According to RPBE on rescaled rev-vdW-DF2 geometries, a substitutional silicon impurity on a host site 0.7 Å below the stepped (321) face of molybdenum (remark: the same calculation in rev-vdW-DF2 missed its lab check on pure metals) has a substitution energy (Si taken from solid Si, Mo returned to solid Mo) of -1.43 eV and a segregation energy (from the like site 4.0 Å deep, negative if this site is favored) of -1.08 eV.